According to HISS, cubic Laves phase Cr2Nb has a DOS near E_F (about ±0.2 eV) of 0.488 states/eV per atom.
At the EAM (force field) level, NiPt2Au9 (C2/m) (+1.5% biaxial strain in the (001) plane) shows a ΔE vs. the undeformed cell of 4.474 meV per atom and an average in-plane stress (tensile positive) of 2.811 GPa.
At the HSE06 hybrid DFT level, monoclinic Al2S3 (C2/m) shows a calculated direct gap E_g,dir of 2.790 eV. When Al2S3 (α, P61) is measured, the band gap is 4.1 eV (300 K).
At the DFT (PBEsol) level, orthorhombic Pt2MoWTa4 (Amm2) shows an E_form of -0.3 eV atom⁻¹.
At the DFT (PBEsol) level, NaBiZr2O6 (R3) (remark: doubtful: two programs disagree under PBEsol) shows an E_form of -2.7 eV atom⁻¹.
At the HSE06 hybrid DFT level, monoclinic SnHgAg2S3Te (Cm) shows a calculated band gap of 0.7 eV.
At the HSE06 hybrid DFT level, hexagonal Y2O3 (P63/mmc) shows a mass per unit volume of 4.952 g cm⁻³, a mean nearest-neighbour distance of 2.213 Å, an a-axis lattice constant of 3.691 Å, a c-axis lattice parameter of 12.84 Å and a mean radius of the first coordination shell around the yttrium site of 2.266 Å. In the lab, Y2O3 (cubic, Ia-3) shows a density of 5.03 g/cm³ (theoretical density).
At the r2SCAN+rVV10 level, Mg3NCl2I (Pm) shows a m_e* of 0.32 m_0.